HSE06 hybrid DFT gives tetragonal BaPt<sub>3</sub>P (space group P4mm) (remark: doubtful: it relaxed to a cell whose proportions differ from the given one's by over 8%) a density of states within about 0.2 eV of the Fermi energy of 0.379 states/eV per atom, a second-order elastic constant C<sub>11</sub> of 152.8 GPa, a second-order elastic constant C<sub>12</sub> of 67.34 GPa, a second-order elastic constant C<sub>13</sub> of 132.3 GPa, a second-order elastic constant C<sub>33</sub> of 174.8 GPa and a second-order elastic constant C<sub>44</sub> of 53.54 GPa.
rVV10 predicts that Ti3S2Se4 (space group P3m1) (-1% biaxial strain in the (0001) plane) has a density of states within about 0.2 eV of the Fermi energy of 0.301 states/eV per atom, an energy relative to the unstrained structure of 1.778 meV atom⁻¹ and an average of the two in-plane principal stresses (tension taken as positive) of -1.363 GPa.